When ordered Ga0.75Al0.25As (space group Pmm2) (+2% equibiaxial strain in (100), other strain components zero) is calculated with PBEsol (remark: without LO-TO splitting), the top zone-centre optical mode is 346 cm^-1.

When Ti3W3C5 (space group Cm) (+1.6% (001) biaxial strain) is calculated with PBEsol, the maximum first-shell bond length around carbon is 2.213 Å and the strain perpendicular to the (001) plane is -0.986 %.

We ran optB86b-vdW on ScTaS2 (space group P-3m1) (+4.5% equibiaxial strain in (11-20), other strain components zero) (remark: doubtful) and found that its density of states N(E) averaged over approximately EF ± 0.2 eV is 0.309 states/eV per atom and its mean Fermi speed is 2.847 10⁵ m/s.

We ran PET-OMat-S (machine-learned potential) on InGaPAs (space group Cm) (+1.5% (001) biaxial strain) and found that its strain energy per atom is 3.694 meV per atom and its half-trace of the in-plane stress tensor (compression negative) is 1.546 GPa.

We ran PBEsol on thortveitite-type Ca2As2O7 (space group C2/m) and found that its mass density is 3.570 g/cm³, its mean nearest-neighbor separation is 1.810 Å, its a-axis length is 7.052 Å, its b-axis length is 9.338 Å, its unit cell dimension c is 4.931 Å and its angle β between the conventional lattice vectors a and c is 101.5 °.

When In2Sb2S3Se3 (space group R3m) (at 1 GPa) is calculated with r²SCAN (remark: doubtful), the CBM effective mass is 0.25 m0.

When TaWB4 (space group P-6m2) is calculated with PBE, the mean atomic volume is 9.5 A^3/atom.

We ran r²SCAN on a 2D sheet of TaMo3S8 (in the unit cell of TaMo3Se8) and found that its mean nearest-neighbor separation is 2.445 Å, its thickness d from the bottommost to the topmost atom is 3.029 Å and its average of the 3 shortest interatomic distances from the S site is 2.455 Å.

When K2TaVO6 (space group Amm2) (-2.25% (001) biaxial strain) is calculated with PBEsol, the CBM effective mass is 0.73 m0.

When ordered Cd0.5Zn0.5Te (space group P3m1) is calculated with PBE0, the computed band gap is 2.18 eV.

We ran PBEsol on rock-salt SrS (at 6 GPa) and found that its directionally averaged hole effective mass (harmonic mean) is 0.470 m0.

We ran PBE on Ba2CaTeO6 (space group I4/m) and found that its computed lowest direct bandgap is 3.247 eV.

When ordered Mn3Al0.5In0.5 (space group Pm-3) is calculated with r²SCAN (remark: doubtful: it includes the strain energy of another functional's geometry), the enthalpy of formation is 0.41 eV/atom.

When Na3SI (space group Pm-3m) (started as Pm-3m) is calculated with PBE (remark: without LO-TO splitting), the top zone-centre optical mode is 304 cm^-1.

When Ba2TiSnO6 (space group Fm-3m) is calculated with LDA, the enthalpy of formation is -3.17 eV/atom.

When Sr2Fe2F9 (space group P21) is calculated with PBE+U, the mean atomic volume is 14.7 A^3/atom.